{"compound": "SiO2(101) (α-cristobalite, single SiOH: 4.9 nm⁻²)", "system": "surface O atom (bonded to H and Si, and to Hf of the adsorbate; level with the adsorbate-free surface's top heavy atom) beside the adsorbed product of the step Hf-O-H* + Hf(NMe2)4 → Hf-O-Hf(NMe2)3* + HNMe2 (earlier: HfCl4 binds at O-H and loses Cl as HCl, then H2O replaces the grafted group's Cl with OH, releasing HCl (three times)), coverage 0.61 per nm²", "method": "HSE06 ΔSCF on r²SCAN+rVV10 geometries", "remark": "its lab check passed, but had no case like this; the product may have lower forms", "core-level O 1s binding energy (from the vacuum level of the adsorbate-free surface, calibrated to one measured line) [eV]": 539.45, "core-level O 1s binding-energy shift (relative to the substrate's own line) [eV]": 1.50}
{"compound": "hydroxylated α-Al2O3(0001) slab carrying 15.3 bridging OH groups per square nanometer of surface", "system": "surface O atom (bonded to H and 2 Al, and to Hf of the adsorbate; donating an H bond to N; level with the adsorbate-free surface's top heavy atom) beside the adsorbed product of the step O-H* + O-Hf(NEtMe)3* → (O)2Hf(NEtMe)2* + HNEtMe (earlier: Hf(NEtMe)4 binds at O-H and loses NEtMe as HNEtMe), coverage 0.73 per nm²", "method": "PBEsol ΔSCF on r²SCAN+rVV10 geometries", "remark": "its lab check passed, but had no case like this; the product may have lower forms", "core-level O 1s binding energy (from the vacuum level of the adsorbate-free surface, calibrated to one measured line) [eV]": 535.85, "core-level O 1s binding-energy shift (relative to the substrate's own line) [eV]": 1.51}
{"compound": "fluorinated monoclinic HfO2(001) with 7.6 × 10¹⁴ bridging F atoms/cm²", "system": "surface O atom (bonded to 3 Hf; 1.7 Å below the surface's top heavy atom; one of 4 alike)", "method": "HSE06 ΔSCF on r²SCAN+rVV10 geometries", "remark": "its lab check passed, but had no case like this; one of several forms of this termination; the surface is metastable, as it has a lower form", "core-level O 1s binding energy (from the vacuum level, calibrated to one measured line) [eV]": 536.42, "core-level O 1s binding-energy shift (relative to the substrate's own line) [eV]": -0.06}
{"compound": "pristine am-InGaZnO4 surface", "system": "surface O atom (bonded to 2 Ga, and to In of the adsorbate; 0.4 Å below the adsorbate-free surface's top heavy atom) beside intact adsorbed InEt3, coverage 0.86 per nm²", "method": "r²SCAN ΔSCF on r²SCAN+rVV10 geometries", "remark": "its lab check passed, but had no case like this; one small patch, and a learned potential made the glass; at best metastable, as a reacted form is lower", "core-level O 1s binding energy (from the vacuum level of the adsorbate-free surface, calibrated to one measured line) [eV]": 536.46, "core-level O 1s binding-energy shift (relative to the substrate's own line) [eV]": 0.42, "initial-state part of the O 1s shift (relative to the substrate's own line) [eV]": 0.27, "final-state (screening) part of the O 1s shift (relative to the substrate's own line) [eV]": 0.15}
{"compound": "clean TiN(100)", "system": "O atom (bonded to H and C; donating an H bond to N) of intact adsorbed HCOOH, coverage 0.86 per nm²", "method": "r²SCAN ΔSCF on r²SCAN+rVV10 geometries", "remark": "its lab check passed, but had no case like this; at best metastable, as a reacted form is lower", "core-level O 1s binding energy (from the Fermi level, calibrated to one measured line) [eV]": 533.44}